Computed values

## gold dioxide [Cmcm], +1.6% axial strain in the [100] direction
PBE+D3(BJ) results
average DOS within approximately ±0.2 eV of the Fermi level: 0.771 states/eV per atom
energy relative to the unstrained structure: 3.518 meV/atom
uniaxial stress (tension positive): 4.945 GPa

## B2 RuTi
DFT-PBEsol results
average DOS within approximately ±0.2 eV of the Fermi level: 0.254 states/eV per atom
mean Fermi velocity ⟨v$_F$⟩: 7.358 10⁵ m/s